First-principles data

Au4PbGe [I-4m2]
functional: SevenNet-l3i5 (machine-learned potential)
remark: doubtful
energy relative to the composition-weighted average of Au₂Pb and Au₂Ge in their Fd3̄m forms: -1.403 meV/atom

GaIn₂NAs₂ [Imm2, no. 44], (100) face, slab thickness = 7.7 Å
functional: PET-OMAD-S (machine-learned potential)
specific surface energy: 0.37 J/m²

Ti₂ZrN₃ [P3̄m1, no. 164], neutral V_Zr, supercell of 24 atoms
functional: DFT (PBEsol)
density of states N(E) averaged over approximately EF ± 0.4 eV: 0.352 states/eV per atom

ZrTaS₄ [P2/m, no. 10]
functional: PBE+D3(BJ)
E_f: -1.38 eV per atom

CdMgMo2O8 [P2]
functional: DFT (PBE)
volume per atom: 12.1 Å³ per atom

ordered Ga₀.₈Al₀.₂P [Imm2, no. 44], (100) face, slab thickness = 7.8 Å
functional: DFT (PBE)
VBM depth below vacuum: 5.45 eV

tricobalt tetrasulfide [I4₁/amd, no. 141], Fe_Co (6-fold site), sublattice concentration 1/12
functional: DFT (PBEsol)
total spin moment per cell: 0.592 μ_B
largest local magnetic moment (spin contribution): 0.556 μ_B

fluorite-type CoSi2 [Fm-3m], (111) surface, 9.3 Å film
functional: DFT (PBE)
density of states N(E) averaged over approximately EF ± 0.2 eV: 0.679 states/eV per atom